quartz (silica) in No. 154, C-N pair (CO–NO), in its lowest form at each charge
functional: DFT-r2SCAN
remark: the supercell may bias an open shell's anisotropy; depends on the cell's size; not checked against measurements
dE_f/dε for biaxial strain in the (001) plane, tension positive, q = 0: 77 meV/%
dE_f/dε for uniaxial stress ∥ [100] (ε > 0 in tension, q = 0, min. over orientations): -39 meV/%
dE_f/dε for uniaxial stress ∥ [100] (ε > 0 in tension, q = 0, max. over orientations): 105 meV/%

alpha-alumina in No. 167, C-Zn pair (CAl–ZnAl), in its lowest form at each charge
functional: DD-r²SCAN
remark: the supercell may bias an open shell's anisotropy; not checked against measurements
biaxial strain coefficient of the formation energy ((001) plane, tensile strain positive) in charge state +1, Fermi energy at the valence-band maximum: 3 meV/%
dE_f/dε for uniaxial stress ∥ [100] (ε > 0 in tension, q = +1, E_F = E_VBM, min. over orientations): -14 meV/%
max ∂E_form/∂ε for [100] uniaxial stress, tension positive, maximum taken over orientations, charge state q = +1, ε_F = VBM: 11 meV/%

β-gallium oxide in No. 12, Ti-Zn pair (TiGa–ZnGa), in its lowest form at each charge
functional: DFT-HSE06
remark: the supercell may bias an open shell's anisotropy; not checked against measurements
biaxial strain coefficient of the formation energy ((001) plane, tensile strain positive) in charge state +1, Fermi energy at the valence-band maximum: -119 meV/%
formation energy change per unit tensile strain under [100] uniaxial stress, q = +1, E_F at the valence band maximum: -54 meV/%